crystal & case & theory & remark & reactant adsorption energy before reaction (negative means binding) [eV] & ΔE from separated reactants to adsorbed products, prior to desorption [eV] & reaction energy from the separated reactants to the separated products, in the surface's lowest form found [eV] \\
\hline
(100) facet of LiF & ligand transfer F* + SiCl(CH3)3 → Cl* + SiF(CH3)3, which hands Cl to a top Li atom (originally bonded to 5 F), 1.18 nm² cell & RPBE//r2SCAN+rVV10 & not checked against measurements & 0.25 & 1.12 & 0.11 \\